DFT results

According to ωB97X-D3(BJ), an intermediate of the gas-phase ligand exchange Ni(CH2CHCH2)Cp + AlCl3 → NiCpCl + Al(CH2CHCH2)Cl2 (singlet, both breaking and forming bonds present) (remark: spin-contaminated) has an entropy difference ΔS vs. free reactants (298 K, 1 bar) of -170.0 J/(mol K), a net Hirshfeld charge on the first reactant moiety of 0.24 e and a magnitude of the net spin population on the first reactant's atoms of 0.01.
At the ωB97X-D3(BJ) level, gaseous WHF5 (name: pentafluorohydridotungsten) shows a distance between the tungsten and hydrogen atoms of 1.681 Å, a center–ligand internuclear distance R(W–F) of 1.845 Å, a smallest ∠(F–W–F) of 80 degrees, a max. bond angle F-W-F of 142 degrees, a F-W-H bond angle (min.) of 73 degrees and a largest F–W–H bond angle of 130 degrees.
According to r²SCAN on r²SCAN+rVV10 geometries, an O atom (in HMgO; bonded to H and Mg, and to Zn of the surface) of the adsorbed product of the step O-Mg(C5H5)* + H2O → O-Mg(OH)* + CpH (earlier: MgCp2 binds at O-H and loses Cp as CpH) on am-InGaZnO4 with a surface OH concentration of 6.9 per nm² (adsorbate coverage of 0.86 per nm²) (remark: one small patch, and a learned potential made the glass; the surface is metastable, as it has a lower form; the product may have lower forms) has a ground-state Bader charge of O of -1.38 e, a Bader charge of O with the core hole (hole charge included) of -0.99 e and a change in adsorbate Bader electron population from the ground state to the core-hole state (overestimates electron transfer) of 0.23.
According to rev-vdW-DF2, the reaction EtCpH* → (EtCp)* + H* on Ir(111) (EtCpH: 1-ethylcyclopentadiene) (remark: not checked against measurements) has a ΔrE for separately adsorbed species of -0.39 eV.
According to HSE06-D3(BJ)//r²SCAN+rVV10, the reaction SiCl4 → SiCl3* + Cl* on amorphous Al2O3 film surface with an areal OH density of 7.2/nm² (1.11 nm² surface unit cell) (remark: r2SCAN+rVV10 missed its lab check on barriers; a higher saddle may lie on the way; includes a surface proton's move; one patch of a glass that a learned potential made; other bonds change too; the slab has a lower form) has an activation barrier from the adsorbed state of 0.23 eV.
At the PBEsol + non-self-consistent spin-orbit coupling on rescaled r²SCAN geometries level, a free-standing 0.24 nm thick (100) film of PtAl [P213] (2 atomic layers, both faces Al/Pt-terminated and cut 0.92 Å above the next Al/Pt layer) shows a Fermi-level DOS per atom of 0.466 states/(eV atom).
At the LAK ΔSCF on r²SCAN geometries level, an O atom (neighbours Ga at 1.93 Å (which has 4 O), Ga at 1.96 Å (3 O), Ga at 2.01 Å (4 O), In at 2.41 Å (5 O); 2.36 Å from the defect) at an O vacancy (charge 0; the missing O was bonded to 3 Ga; nearest metals Ga at 1.4 Å, Ga at 1.7 Å, Ga at 2.1 Å, Ga at 3.5 Å and Ga at 3.5 Å) in In-Ga-Zn oxide (amorphous, 1:3:2 metal atomic ratio) (remark: not checked against measurements; a learned potential made the glass) shows an O 1s core-level shift (CLS) from the mean O binding energy in the pristine film of 0.83 eV.
At the rev-vdW-DF2//r²SCAN+rVV10 level, AlMe3 adsorbed on bare bixbyite In2O3(111) (molecularly adsorbed at 0.56 per nm²) (remark: not checked against measurements; counts from the monomer, though the vapour can be largely dimers; at best metastable, as a reacted form is lower in r2SCAN+rVV10) shows an adsorption energy E_ads (negative = exothermic) of -2.03 eV.
According to harmonic transition-state theory on optB88-vdW//rev-vdW-DF2, Ti(HF)NF(ads) → TiNF(ads) + HF(ads) on mixed-terminated (N/Ti) TiN(100) (remark: the same calculation in rev-vdW-DF2 missed its lab check on barriers; freeing the products takes more than this barrier; a reactant or product has no intact minimum) has a log10 of the rate constant of the forward reaction in s⁻¹ at 200 °C of 9.4, a log10 of the rate constant of the forward reaction in s⁻¹ at 300 °C of 10.0 and a log10 of the rate constant of the forward reaction in s⁻¹ at 400 °C of 10.4.
According to transition-state theory on r²SCAN+rVV10, the reaction MoO2Cl2 → MoO2Cl* + Cl* at a full inhibitor layer of butanal (bound by butanal → C4H7O* + ½ H2; 3.8 per nm²), less one molecule per cell, on bare ruthenium(0001) (cell footprint 1.57 nm², gas pressure set to 10 Pa) (remark: not checked against measurements; the inhibitors move aside, over an unknown barrier; the product can fall back, so it assumes a further step that takes 1 s; with estimated vibrations) has a log10 of the site-normalised net rate (s⁻¹) at 250 °C, parallel reactions not considered of -3.6, a log10 of the site-normalised net rate (s⁻¹) at 400 °C, parallel reactions not considered of -2.8 and a log10 of the site-normalised net rate (s⁻¹) at 550 °C, parallel reactions not considered of -2.3.
At the RPBE//r²SCAN+rVV10 level, the reaction Zr(acac)* + 3 F* → Zr vacancy + ZrF3(acac)(g) at a top Zr atom (originally bonded to 6 F) on β-ZrF4(100) (1.54 nm² cell) (remark: not checked against measurements) shows an etch product desorption energy of 0.73 eV.
At the r²SCAN level, an O atom (bonded to 2 In and 1 Zn; to 2 In and 2 Zn without the defect; 2.81 Å from the defect) at an O vacancy (charge +2; the missing O was bonded to 1 In, 1 Ga and 2 Zn; nearest metals Zn at 2.4 Å, In at 2.4 Å, Zn at 2.6 Å, Ga at 2.8 Å and Ga at 3.6 Å) in In-Ga-Zn oxide (amorphous, 1:1:2 metal atomic ratio) (remark: such values missed their lab check; a learned potential made the glass; includes a lasting rearrangement of the glass) shows a ¹⁷O quadrupolar coupling constant C_Q of 4.76 MHz and an EFG asymmetry parameter η of 0.61.
At the LAK on r²SCAN geometries level, a Zn atom (bonded to 4 O; 3.90 Å from the defect) at an O vacancy holding one H (charge +1; as H on metal; the missing O was bonded to 1 In, 2 Ga and 1 Zn; nearest metals Ga at 1.8 Å, Ga at 2.1 Å, In at 2.2 Å, Zn at 2.4 Å and Zn at 3.6 Å) in In-Ga-Zn oxide (amorphous, 1:2:1 metal atomic ratio) (remark: such values missed their lab check; a learned potential made the glass) shows a ⁶⁷Zn quadrupole coupling constant (C_Q) of -22.5 MHz.
At the optB88-vdW//rev-vdW-DF2 level, dissociation of adsorbed SiH3OC(CF3)(CHC(CF3)(O)) into adsorbed SiH2OC(CF3)(CHC(CF3)(O)) and an adsorbed H atom on the (211) surface of Rh (remark: the same calculation in rev-vdW-DF2 missed its lab check; a much lower path may exist; it probably has a faster way to split; no saddle was found on the path; further bonds break past the saddle) shows an Ea along the proposed path (from the adsorbed reactant) of 1.98 eV and a top of the proposed energy profile, with the gas-phase reactant as the zero of energy of -0.54 eV.
According to PBE0-D3(BJ), gaseous CuCp(CO) has a r_min(Cu–C), centre to ligand of 1.753 Å, an upper end of the range of central Cu to ligand C distances of 2.171 Å, a central Cu atomic charge from intrinsic atomic orbitals of 0.90 e and a Q_Bader of the central Cu of 0.58 e.
At the r²SCAN+rVV10 level, layered hexagonal phase of Al0.75Sc0.25N with titanium on 12.5% of the cation sites and a compensating cation-vacancy concentration of 4.17% of those sites, constrained to stay flat (relaxed lattice parameters and positions (zero stress), one Al28Sc12Ti6N48 SQS, no configurational averaging) shows an average effective coordination number of Al of 4.5, an average length of bonds to Al of 1.962 Å, an average effective coordination number of Ti of 4.6, an average length of bonds to Ti of 1.977 Å, an average effective coordination number of Sc of 4.8 and an average length of bonds to Sc of 2.105 Å.
According to r²SCAN+rVV10, the reaction Si-N + H2O → Si-OH + H-N of one molecule with one Si-N bond in Si2N2O with an amorphous structure (transition state for attack at the Si of one SiN4 unit, on a typical 1.75 Å bond whose leaving N is shared by 3 Si at 90° and 151° to it) (remark: a learned potential made the glass) has a Bader charge on Si at the site of attack of 3.14 e, a QTAIM charge of the leaving N atom of -2.25 e, a Bader charge q of the O from the incoming molecule of -1.44 e and a partial charge (Bader) on the transferred H of 0.66 e.
At the rev-vdW-DF2 level, stepped Mo(321) with one Mo atom at a depth of 0.7 Å replaced by Ga shows a height of the gallium atom over the uppermost atoms of the pristine surface of -0.46 Å, an off-site relaxation distance of gallium of 0.30 Å, a shortest Ga–Mo distance of 2.71 Å, a QTAIM charge of Ga of -0.17 e and a Δr_max (host atoms) of 0.10 Å.
At the HSE06 ΔSCF on r²SCAN geometries level, nickel in an interstitial position (Ni_i) in zinc-blende SiGe (an ordered alloy, charge 0, atom: Si with 1 Ni at 2.30 Å and 4 Ge at 2.39 to 2.46 Å, 2.3 Å from the defect) (remark: such values missed their lab check; one k-point can split like atoms by about 0.3 eV; the frozen core may make Si's shifts 10 to 20% too large) shows a Si 2p core-electron binding energy shift (ΔCEBE) relative to the pristine lattice of -0.05 eV.
According to PBEsol on HSE06 geometries, a nitrogen vacancy (V_N) in wurtzite gallium nitride (charge 0, spin 1/2, about Cs symmetry, nucleus: Ga with 4 N at 1.94 to 1.95 Å, 3.2 Å from the atom with the most spin) has a CQ(⁶⁹Ga) of 3.07 MHz and a N↑ − N↓ in the atom's Voronoi cell of 0.011 electrons.
According to r²SCAN+rVV10, the reaction C3H9OSi* + H2O → C3H10OSi + OH* at a full inhibitor layer of methoxytrimethylsilane (bound by SiMe3(OMe) + H* → SiC3H9* + CH4O; 2.5 per nm²) on amorphous HfO2 with 6.7 OH per nm² (1.19 nm² cell) (remark: one patch of a glass that a learned potential made) has a d(O–Hf) of the new bond in the product of 1.95 Å.
According to RPBE//rev-vdW-DF2, niobium disilicide(10-11) [P6422, #181] (outer planes as cut: Si/Si/Si/Si at depths of 0.0/0.6/0.7/1.3 Å) (remark: not checked against measurements) has a work function φ of 4.88 eV. Experimentally, NbSi2 (P6222) has a work function of 4.2 eV.
According to PBEsol ΔSCF on r²SCAN+rVV10 geometries, a C atom (in C5H9N2, which has no bond to the surface; bonded to 3 H and N; C-N 1.45 Å) of reacted 1,3-dimethylimidazol-2-ylidene (turned into C5H9N2 (with H from the slab, with no bond to the surface)) on Si(100)-(2×1), with one OH and one H on each dimer, and every OH on the same side of the row (coverage 0.85 per nm²) (remark: not checked against measurements; other products may be lower) has a core-level C 1s binding-energy shift (relative to C bonded to 3 H and N in gaseous IMe) of 0.38 eV.
At the r²SCAN level, Li on Ti's site in alpha-Ti [P63/mmc] (remark: the same calculation in PBEsol missed its lab check) shows a principal value of the isotropic elastic dipole tensor, P (positive = expansive) of -1.4 eV.